At the SCAN level, the MgPbSSe(11-20) surface (P-6m2) (film thickness 10.0 Å) (remark: doubtful: it includes the strain energy of another functional's geometry) shows a γ_surf of 0.5 J/m².
According to AM05, the N2ScY(110) surface (I4_1/amd) (film thickness 6.6 Å) (remark: doubtful: it includes the strain energy of another functional's geometry) has a γ_surf of 2.2 J/m².
At the PBEsol level, the AuCaGeY(110) surface (F-43m) (film thickness 5.0 Å) shows a γ_surf of 0.8 J/m².
According to r2SCAN+SOC, the Ga5Rh6Sc(010) surface (Cmmm) (film thickness 12.8 Å) has a γ_surf of 1.5 J/m².